We ran PBEsol ΔSCF on r²SCAN+rVV10 geometries on a surface Mo atom (bonded to 10 Mo, and to C and O of the adsorbate; level with the adsorbate-free surface's top heavy atom; one of 6 alike) beside the adsorbed product of the step Mo(CO)6 → Mo(CO)5* + CO* on clean (110) surface of molybdenum (θ = 0.89 nm⁻²) (remark: its lab check passed, but had no case like this; the product may have lower forms) and found that its Mo 3d5/2 core-level binding energy relative to EF (calibrated against one experimental peak) is 227.80 eV and its ΔBE(Mo 3d5/2) vs. the substrate peak is -0.10 eV.